Calculated properties

MoO3·H2O (P-1) by DFT-r2SCAN → high-frequency dielectric constant 3.49